{"compound": "GaAlP2", "space_group": "I-42d", "method": "r2SCAN", "remark": "without LO-TO splitting", "ω_max(Γ) [cm⁻¹]": 445}